{"formula": "rhombohedral CsOsCl6", "sg": "R-3", "case": "transition: Néel", "xc": "r²SCAN+rVV10 fit to orders", "Curie-Weiss temperature from energy mapping [K]": -129, "magnon band width W_mag (fit to spin configurations) [meV]": 21, "magnon velocity vm by energy-mapping analysis [km/s]": 12.0}
{"formula": "orthorhombic MgH(BH4)", "sg": "Pbcm", "xc": "a fit to the RPA's screening (on r²SCAN's bands)", "inverse screening length μ [Å⁻¹]": 1.15}